{"compound": "C substituting for Si at the coincidence interface of C54 TiSi2(001) with Ta-terminated WC-type TaN(0001)", "system": "replacing Si at a distance of 1.5 Å from the interface plane, one solute per 1.38 nm², 7:19 surface-cell ratio, relative rotation 4.2°, TaN under -1.2% and -1.8% strain, lattice constants a < b < c", "method": "r2SCAN meta-GGA", "remark": "not checked against measurements; an idealized interface, with no sites tried inside the TaN; the host has moments that may be an artifact", "segregation energy from its most stable form, off the lattice sites beside an empty Si site, in bulk TiSi2 (negative if bound) [eV]": -2.12}